Al(N(CH3)2)Cl2 adsorbed on Al/Cu-terminated η2-CuAl(001) (axes b < c < a); optB88-vdW//rev-vdW-DF2 (remark: the same calculation in rev-vdW-DF2 missed its lab check); E_ads (negative if bound) -2.74 eV; formation energy with Al(s), CH4(g), NH3(g), HCl(g) and H2(g) as reference species -3.58 eV
WCl5 adsorbed on the I-precovered (5.6 nm⁻²), Si-terminated (112) surface of tetragonal WSi2, slab area 1.24 × 10⁻¹⁴ cm² per cell; optB88-vdW//rev-vdW-DF2 (remark: the same calculation in rev-vdW-DF2 missed its lab check on clean surfaces; the surface itself rearranges; the layer rearranges into a higher form than its reference, and a lower one may exist; the layer has a lower arrangement that the search missed; may include a further rebuilding of the surface); E_ads (negative if bound) -0.68 eV
CH3OH adsorbed on Si-terminated HfSi(210) (axes b < c < a); r2SCAN+rVV10//rev-vdW-DF2 (remark: the same calculation in rev-vdW-DF2 missed its lab check); E_ads (negative if bound) -1.28 eV; energy of formation from CH4(g), H2O(g) and H2(g) 0.00 eV
MeOH adsorbed on Si(111), with one F on each top Si atom, adsorbed as the whole molecule, 0.87 per square nanometre; RPBE-D3//r2SCAN+rVV10 (remark: not checked against measurements; an idealized termination); adsorption energy E_ads (negative = exothermic) -0.15 eV
NH2 adsorbed on AlN(10-10), with one NH2 on each top Al and one H on each top N, adsorbed as the whole molecule, 1.08 per square nanometre; HSE06-D3//r2SCAN+rVV10 (remark: not checked against measurements); adsorption energy E_ads (negative = exothermic) -0.32 eV
atomic F adsorbed on Al-terminated Ni2Al3(10-11); optB88-vdW//rev-vdW-DF2 (remark: the same calculation in rev-vdW-DF2 missed its lab check); E_ads (negative if bound) -6.01 eV; formation energy ΔEf with respect to gaseous HF and H2 -2.21 eV
Ni(CO)4 adsorbed on (111)-oriented, Ni/Si-terminated NiSi after predeposition of 7.8 Ni atoms per nm², slab area 1.16 × 10⁻¹⁴ cm² per cell; rev-vdW-DF2 (remark: this method missed its lab check on clean surfaces; an adsorbed state may be short-lived; it may split as it lands); E_ads (negative if bound) -2.62 eV
SiHCl3* on Si-terminated Mo3Si(110) precovered with 8.9 Si*/nm², slab area 1.35 × 10⁻¹⁴ cm² per cell; rev-vdW-DF2 (remark: this method missed its lab check on clean surfaces); E_ads (negative if bound) -0.47 eV
Al(iPr-amd)(C2H5)2 adsorbed on Al/Cu-terminated θ-CuAl2(101), iPr-amd: N,N'-diisopropylacetamidinate; rev-vdW-DF2 (remark: this method missed its lab check); E_ads (negative if bound) -1.07 eV; E_form using solid Al and CH4, NH3 and H2 gases as references 7.14 eV
AlI3 adsorbed on Al/Ni-terminated NiAl(110) precovered with 3.0 (EtCp) per nm², slab area 1.64 × 10⁻¹⁴ cm² per cell; rev-vdW-DF2 (remark: this method missed its lab check on clean surfaces; an adsorbed state may be short-lived; it may split as it lands); E_ads (negative if bound) -1.66 eV
octafluorocyclobutane adsorbed on bare Cu(100), adsorbed as the whole molecule, 0.99 per square nanometre; r2SCAN+rVV10 (remark: this method missed its lab check); adsorption energy E_ads (negative = exothermic) -0.40 eV
PH3 on the GaN(10-10) surface, terminated by F on the outermost Ga and H on the outermost N, one per atom, adsorbed as the whole molecule, 1.01 per square nanometre; HSE06-D3//r2SCAN+rVV10 (remark: not checked against measurements); adsorption energy E_ads (negative = exothermic) -0.49 eV
SiH3N(CH3)2 adsorbate on the Si termination of TiSi2(111) (C54 structure) with an existing bromine adlayer of 8.8 atoms nm⁻², slab area 1.36 × 10⁻¹⁴ cm² per cell; optB88-vdW//rev-vdW-DF2 (remark: the same calculation in rev-vdW-DF2 missed its lab check on clean surfaces; the surface itself rearranges; an adsorbed state may be short-lived; it may split as it lands; the layer has a lower arrangement that the search missed; may include a further rebuilding of the surface; the layer is metastable); E_ads (negative if bound) -0.62 eV
HfCp(NMe2)3 adsorbed on bare β-Mo2N(001), adsorbed as the whole molecule, 0.69 per square nanometre; r2SCAN+rVV10 (remark: this method missed its lab check; partly dissociated, with a bond stretched by over 18%; the surface is metastable, as it has a lower form); adsorption energy E_ads (negative = exothermic) -3.89 eV
SiH3(NMe2) adsorbed on hydroxylated tetragonal SrTiO3(001), SrO-ended, with 3.3 OH that bridge two Sr and 3.3 lattice OH per nm², adsorbed as the whole molecule, 0.83 per square nanometre; r2SCAN+rVV10 (remark: not checked against measurements; the real surface's reconstruction is left out; the surface is metastable, as it has a lower form; a bond of the surface opens); adsorption energy E_ads (negative = exothermic) -1.65 eV
CH3 adsorbed on Ru(0001) precovered with 1.3 (Cp) per nm², 1.59 nm² cell; r2SCAN+rVV10//rev-vdW-DF2 (remark: the same calculation in rev-vdW-DF2 missed its lab check on clean surfaces); E_ads (negative if bound) -2.36 eV